Simulation summary

* MgTiO3 in Pm-3m, at 8 GPa: BLYP min. optical phonon freq. at Γ (imag. as negative) -235.7 cm⁻¹
* Sb2SeTe2, ultrathin sheet, in-plane εxx = εyy = +2.25%: HSE06@PBE (remark: doubtful) electron affinity χ 4.73 eV
* monoclinic MoPt5 in Cm, biaxial ε∥ = +3%, (001) plane: MEAM (force field) volume per atom 15.3 A^3/atom
* tetragonal HfSnGe2O8 in I-4: HSE06@PBE calculated minimum direct band gap 4.208 eV
* monoclinic Sc6AlN7 in C2/m: SevenNet-0 (machine-learned potential) volume per atom 11.0 A^3/atom
* rock-salt PbS in Fm-3m: DFT (PBE) calculated band-gap energy 0.49 eV; vs observed: band gap = 0.42 eV (NaCl type, 300 K, direct)
* orthorhombic TiZr2NbSi8 in Pmm2: DFT (PBE) average DOS within approximately ±0.4 eV of the Fermi level 0.351 states/eV per atom
* hexagonal Ta2Co12P7 in P-6: SevenNet-0 (machine-learned potential) G_Hill 47.08 GPa, modulus of elasticity (Hill average) 131.7 GPa, C11 271.5 GPa, C12 177.2 GPa, C13 195.6 GPa, C33 261.4 GPa